DFT results

Within r2SCAN+DMFT at 600 K with a fixed double counting, Ta9Fe21Al10 (P4/mmm, No. 123) is found to have a relative change in ρ at one-tenth of the assumed scattering rate of 8 % and an electronic thermal conductivity κe in the paramagnetic state at 600 K from DMFT of 0.7 W/m·K.
CoWN2 (P6_3/mmc, No. 194) (double counting: following, bands: r2scan, kelvin: 600) was studied in r2SCAN+DMFT at 600 K, where its relative change in ρ at one-tenth of the assumed scattering rate equals 23 % and its electronic thermal conductivity κe in the paramagnetic state at 600 K from DMFT equals 5.8 W/m·K.
Within r2SCAN+DMFT at 600 K, CuNi3O6 (Cmmm, No. 65) is found to have a relative change in ρ at one-tenth of the assumed scattering rate of 43 % and an electronic thermal conductivity κe in the paramagnetic state at 600 K from DMFT of 6.4 W/m·K.
Within r2SCAN+DMFT at 600 K with a fixed double counting, CoNiAs4 (P2_1/c, No. 14) (double counting: fixed, bands: r2scan, kelvin: 600) is found to have a relative change in ρ at one-tenth of the assumed scattering rate of 88 %.
MnFe3Si4 (R3, No. 146) (double counting: fixed, bands: r2scan, kelvin: 600) was studied in r2SCAN+DMFT at 600 K with a fixed double counting, where its relative change in ρ at one-tenth of the assumed scattering rate equals 55 %.
Within r2SCAN+DMFT at 600 K with a fixed double counting, Ti7MnFe16Si8 (I4mm, No. 107) is found to have a relative change in ρ at one-tenth of the assumed scattering rate of 30 %, a paramagnetic PF (DMFT, 600 K) of 2.1 μW/(cm K²) and an electronic thermal conductivity κe in the paramagnetic state at 600 K from DMFT of 0.5 W/m·K.
LiNi7O8 (Fm-3m, No. 225) was studied in r2SCAN+DMFT at 600 K, where its relative change in ρ at one-tenth of the assumed scattering rate equals 8 % and its electronic thermal conductivity κe in the paramagnetic state at 600 K from DMFT equals 2.5 W/m·K.
Within r2SCAN+DMFT at 600 K with a fixed double counting, CaFeC (P4_2/nnm, No. 134) (double counting: fixed, bands: r2scan, kelvin: 600) is found to have a relative change in ρ at one-tenth of the assumed scattering rate of 16 % and an electronic thermal conductivity κe in the paramagnetic state at 600 K from DMFT of 9.0 W/m·K.
Within r2SCAN+DMFT at 600 K with a fixed double counting, MnFeB (C2/m, No. 12) (double counting: fixed, bands: r2scan, kelvin: 600) is found to have a relative change in ρ at one-tenth of the assumed scattering rate of 21 %, a paramagnetic PF (DMFT, 600 K) of 0.0 μW/(cm K²) and an electronic thermal conductivity κe in the paramagnetic state at 600 K from DMFT of 17.8 W/m·K.
CuNi6O8 (Fm-3m, No. 225) (double counting: following, bands: r2scan, kelvin: 600) was studied in r2SCAN+DMFT at 600 K, where its relative change in ρ at one-tenth of the assumed scattering rate equals 7 % and its electronic thermal conductivity κe in the paramagnetic state at 600 K from DMFT equals 2.4 W/m·K.
Fe9Sn (P4/m) (double counting: fixed, bands: r2scan, kelvin: 600) was studied in r2SCAN+DMFT at 600 K with a fixed double counting, where its relative change in ρ at one-tenth of the assumed scattering rate equals 4 %, its paramagnetic PF (DMFT, 600 K) equals 0.0 μW/(cm K²) and its electronic thermal conductivity κe in the paramagnetic state at 600 K from DMFT equals 12.3 W/m·K.
Within r2SCAN+DMFT at 600 K with a fixed double counting, CoCu (P-3m1, No. 164) (double counting: fixed, bands: r2scan, kelvin: 600) is found to have a relative change in ρ at one-tenth of the assumed scattering rate of 49 %.